DFT results

perovskite KNbO3 ((001) film at -3% biaxial strain, space group P4mm, pseudocubic axes a ≤ b) was studied in r2SCAN+rVV10 (remark: not checked against measurements), where its lattice constant a equals 3.887 Å, its lattice constant b equals 3.887 Å, its lattice constant c equals 4.190 Å, its volume per formula unit equals 63.30 Å³ and its mean bond angle at the anions that join octahedra equals 170.3 degrees.

the reaction SiCl2(CH3)2* → SiCl2CH3* + CH3* on Ru(0001) was studied in r2SCAN+rVV10//rev-vdW-DF2 (remark: not checked against measurements), where its reaction energy (each species adsorbed separately) equals -1.53 eV.

Within r2SCAN+rVV10, the reaction BH* → B* + H* (decomposition of an adsorbed fragment; the group's H moves to a surface Ge atom that is two bonds from its site) bridging the two atoms of one dimer (Ge and Ge) on otherwise clean Ge(001)-2×1 (2.56 nm² cell) is found to have a zero-point correction to the activation barrier of -0.12 eV and a zero-point correction to the reaction energy of -0.05 eV.

the gas-phase dissociative ionization e⁻ + HfMe(NMe2) → Hf(NMe2) + CH3⁺ + 2 e⁻ was studied in ωB97M-V//ωB97X-D3(BJ) (remark: not checked against measurements; the spin-orbit correction may lower a closed shell slightly too much), where its thermochemical threshold energy at 0 K equals 12.76 eV.

Within r2SCAN+rVV10, wurtzite GaN with La on 33.3% of the cation sites ((0001) film at -2% biaxial strain, one quasi-random Ga32La16N48 cell) is found to have a mean Bader charge of Ga of 1.59 e, a mean Bader charge of La of 1.82 e and a mean Bader charge of N of -1.67 e.

Within rev-vdW-DF2, atomic Si adsorbed on Si-terminated NbSi2(10-12) is found to have a shortest bond from adsorbate Si to surface Si of 2.33 Å and a shortest bond from adsorbate Si to surface Nb of 2.86 Å.

Within r2SCAN on r2SCAN+rVV10 geometries, a C atom (bonded to 2 H, O and C) of gaseous ethanol (EtOH) (isolated molecule) is found to have a Bader charge of C (ground state) of 0.55 e and a Bader charge of C (with the core hole, counting its charge) of -0.56 e.

Within LAK + Boltzmann transport with a constant relaxation time, Cu5As2 (Ibam) (r2SCAN structure, axes c < a < b) (remark: the same calculation in r2SCAN missed its lab check on Hall coefficients for a constant mean free path) is found to have an ordinary weak-field Hall coefficient at 295 K (negative if electron-like) (field along a) of 0.810 ×10⁻¹⁰ m³/C, an ordinary weak-field Hall coefficient at 295 K (negative if electron-like) (field along b) of 0.656 ×10⁻¹⁰ m³/C, an ordinary weak-field Hall coefficient at 295 K (negative if electron-like) (field along c) of 1.51 ×10⁻¹⁰ m³/C and an ordinary weak-field Hall coefficient at 295 K (negative if electron-like) (averaged over directions) of 0.994 ×10⁻¹⁰ m³/C.

MoOBr₂ adsorbed on the Mo(111) surface was studied in rev-vdW-DF2, where its zero-point energy change on adsorption equals 0.03 eV, its net Bader charge on the adsorbate equals -1.36 e, its work function change on adsorption (one adsorbate per 1.2 nm²) equals 0.34 eV and its highest harmonic wavenumber of the adsorbate equals 507 cm-1.

fluorine incorporated in place of oxygen in the amorphous In₂O₃ network (mean over sites, Fermi level at the conduction band minimum, against ½F2 and ½O2) was studied in HISS (remark: a learned potential made the glass; not checked against measurements; the sites that gave a value needn't be typical; some sites trap no further electrons; some of its traps are shallow in r2SCAN, and may ionise in a larger cell), where its formation energy (charge -1) equals 0.78 eV.

Within PBEsol + dilute-defect thermodynamics, hexagonal Si₂V (#180) (0.2 at.% excess V) (remark: the same calculation in r2SCAN missed its lab check on diffusion in compounds; a lower path may exist) is found to have an effective activation energy at 300 °C of diffusion by the V vacancy, formation plus migration (in the basal plane) of 8.34 eV, an effective activation energy at 300 °C of diffusion by the Si antisite-vacancy pair, formation plus migration (in the basal plane) of 13.19 eV and an effective activation energy at 300 °C of diffusion by the V interstitial, formation plus migration (in the basal plane) of 5.51 eV.

Within HSE06-D3(BJ) on r2SCAN+rVV10 geometries, one Br atom on free-standing monolayer 1H-WS2 with one S vacancy in the upper face (at the transition state for passing through) (remark: bonds of the sheet break open) is found to have a net spin moment of 1 μB and a computed gap between the filled and empty levels at Γ (in a periodic sheet of 80 atoms) of 0.82 eV.

Cl on Al's site in AuAl (P21/m) (the 2e Al site whose nearest neighbor is Au at 2.61 Å, cell with β = 92°) was studied in RPBE (remark: not checked against measurements), where its formation energy relative to that of Cl's most stable site (extreme Au-rich limit, where a native defect costs no energy) equals 0.09 eV, its formation energy relative to that of Cl's most stable site (extreme Al-rich limit, where a native defect costs no energy) equals 1.81 eV and its formation energy relative to that of Cl's most stable site (chemical potentials midway between their two extremes) equals 0.95 eV.

Within DLPNO-CCSD(T)/CBS//B3LYP-D4 plus ωB97M-V/SMD solvation, the aqueous cleavage of the Si-O bond of Si(OH)3-OH by HF with HCl (3 further explicit waters, etchant at 1 mol/L, its parts already together, an alternative to the lowest path found, associative path) (remark: this method missed its lab check) is found to have a Gibbs energy barrier at 25 °C (largest rise from the reactants or any minimum reached first) of 67.8 kJ/mol.

Within r2SCAN + SOC, Pd15P2 (R-3) (r2SCAN structure) is found to have a product ρλ of resistivity and mean free path (constant mean free path, along a) of 22.3 ×10⁻¹⁶ Ω m², a product ρλ of resistivity and mean free path (constant mean free path, along c) of 23.9 ×10⁻¹⁶ Ω m² and a product ρλ of resistivity and mean free path (constant mean free path, from the conductivity's mean over directions) of 22.9 ×10⁻¹⁶ Ω m².

Within DFT-LDA, wurtzite ZnO with Be on 8.33% of the cation sites (stress-free, one quasi-random Zn44Be4O48 cell, single domain) (remark: not checked against measurements) is found to have a piezoelectric constant e33 of 1.27 C/m², a piezoelectric constant e31 of -0.67 C/m², a piezoelectric constant e15 of -0.52 C/m² and a piezoelectric constant e31,f of a clamped film of -1.30 C/m².

N on O's site in amorphous In-Ga-Zn oxide (In:Ga:Zn = 10:1:1) (at an O site originally bonded to Ga at 1.84 Å, Ga at 1.86 Å, Zn at 1.94 Å) was studied in HSE06 hybrid DFT (remark: a learned potential made the glass; not checked against measurements, and a related check on crystals missed; one site in one model; includes a lasting rearrangement of the glass), where its transition level above valence band (+1/-1) equals 2.14 eV.

An O atom (bonded to 3 In and 1 Zn; 3.63 Å from the defect) at an O vacancy holding one H (charge -1; as H on metal; the missing O was bonded to 1 In, 1 Ga and 2 Zn; nearest metals In at 1.4 Å, In at 2.1 Å, In at 2.1 Å, Zn at 3.0 Å and Ga at 3.4 Å) in amorphous oxide with a metal composition of In:Ga:Zn = 4:2:3 was studied in HSE06 on r2SCAN geometries (remark: such values missed their lab check; a learned potential made the glass; metals trap two of the electrons, and in HSE06 such forms are almost never as stable as charge +1), where its quadrupole coupling C_Q of ¹⁷O equals -2.57 MHz.

Within RPBE on rescaled r2SCAN geometries, oxygen trapped by the aluminum vacancy in cubic AlSc (#221) (remark: not checked against measurements) is found to have a log10 of the vacancies per host atom needed to trap half of the O (100 °C) of -9.0, a log10 of the vacancies per host atom needed to trap half of the O (400 °C) of -5.2 and a log10 of the vacancies per host atom needed to trap half of the O (800 °C) of -3.5.

the Li + Nb system (two neutral atoms in free space) (lowest electronic state found, spin-unrestricted) was studied in scalar-relativistic CCSD(T) (remark: unlike r2SCAN's), where its net number of unpaired spins (1.8 Å apart) equals 4 and its net number of unpaired spins (2 Å apart) equals 4.

Within rev-vdW-DF2, the NH₂ overlayer on NiSi(010) (mixed Ni/Si termination, b < a < c) (1.16 nm² cell) is found to have a work function (0.9 per nm²) of 4.49 eV, a mean Bader charge per adsorbate (0.9 per nm²) of -0.75 e, a work function (3.5 per nm²) of 3.61 eV, a mean Bader charge per adsorbate (3.5 per nm²) of -0.77 e, a work function (5.2 per nm²) of 3.27 eV and a mean Bader charge per adsorbate (5.2 per nm²) of -0.77 e.

An O atom (bonded to 3 In and 1 Ga at 1.91 to 2.21 Å) in amorphous oxide with a metal composition of In:Ga:Zn = 4:1:1 (defect-free, quenched sample 1) was studied in LAK on r2SCAN geometries (remark: such values missed their lab check; a learned potential made the glass), where its quadrupole coupling C_Q of ¹⁷O equals 1.59 MHz.

Within RPBE//rev-vdW-DF2, CH₃CHNCH₃ adsorbed on the Cu(111) surface (remark: the same calculation in rev-vdW-DF2 missed its lab check) is found to have an adsorption energy (negative if bound) of 0.20 eV and a formation energy (against CH4(g), NH3(g) and H2(g)) of 4.01 eV.

Within r2SCAN+rVV10, H adsorbed on clean Si(100)-p(2×2) with tilted dimers, 10.2 atoms/nm² (1.18 nm² cell) (remark: a rebuilt layer, which a real surface needn't reach) is found to have a number of broken back bonds in the cell of 2.

Within HSE06 at r2SCAN's lattice, a defect pair of a C dopant on a N site and a H interstitial defect (C_N–Hᵢ) in beta-N₄Si₃ (#176) (charge 0, Cs symmetry, local vibrational mode: the highest of 2, mainly a stretch of C-H) is found to have a harmonic wavenumber of 2965 cm-1.

a freestanding (010)-oriented nonpolar Pbcn ZrO₂ thin film with a thickness of 4 cation layers (indexed on a 5.0 × 5.6 × 5.2 Å cell, bare) was studied in HSE06 on r2SCAN+rVV10 geometries (remark: not checked against measurements; the Pbcn crystal isn't quite a minimum; it may have no barrier to the lower form; only metastable), where its surface energy (mean of both faces) equals 2.43 J/m2, its energy relative to the bulk monoclinic (P21/c) phase equals 1099.0 meV per cation and its magnitude of the difference between its faces' vacuum levels equals 0.01 eV.

Sr-site-substituted SrTiO₃ in the perovskite structure (3 Ba per 4 f.u.) (lowest arrangement found, (111) film at -2% biaxial strain, space group Pm) was studied in r2SCAN+rVV10 (remark: not checked against measurements; for one orientation of the dopants), where its strain energy relative to the stress-free cell equals 52.3 meV per formula unit and its mean in-plane stress (positive if tensile) equals -7.4 GPa.

Within r2SCAN + transition-state theory with a kT/h prefactor, a regular O atom near the interface of amorphous HfO2 on amorphous InGaZn4O7 (5.4 Å into the amorphous HfO2 from interface 1, total charge +1, reaction: O-H → H on another O, sought towards the channel's middle) (remark: one path at one site in one model; not checked against measurements) is found to have a log10 of the zero-point-corrected reverse rate per second (at 125 °C) of 5.2 and a log10 of the zero-point-corrected reverse rate per second (at 400 °C) of 8.6.

the reaction (CH3)3CNH* → (CH3)3CN* + H* on W(110) was studied in rev-vdW-DF2, where its N-H distance in the transition state (breaking bond) equals 1.21 Å, its magnitude of the transition state's imaginary frequency (rigid slab) equals 562 cm-1, its net Bader charge on the adsorbate in the transition state equals -0.75 e and its zero-point correction to the forward barrier equals -0.16 eV.

Interstitial O diffusion in cubic CoSi (#198) (at the highest saddle for diffusion in three dimensions, O next to 2 Si and 1 Co) was studied in r2SCAN meta-GGA, where its Bader charge of O equals -1.56 e and its Bader volume of O equals 8.4 Å³.

the H + Mo system (two neutral atoms in free space) (lowest electronic state found, relative to the separate atoms) was studied in scalar-relativistic r2SCAN (remark: not checked against measurements), where its interaction energy (1.2 Å apart) equals 0.939 eV, its interaction energy (1.3 Å apart) equals -0.572 eV and its interaction energy (1.4 Å apart) equals -1.508 eV.

Within HSE06-D3(BJ)//r2SCAN+rVV10, the reaction Si-H* + BCl3 → Si-BCl2* + HCl (ligand exchange on a hydrogen-ended surface) on H-terminated Si₀.₅Ge₀.₅(100)-(2×1) with one H per dimer atom (1.22 nm² cell) (remark: not checked against measurements; one random arrangement of the alloy) is found to have an adsorption energy before reaction (negative if bound) of -0.38 eV, a reaction energy (from the separated reactants to the separated products) of 0.41 eV, a reaction energy (from the separated reactants to the adsorbed products, before desorption) of 0.21 eV and a desorption energy of the gaseous product of 0.21 eV.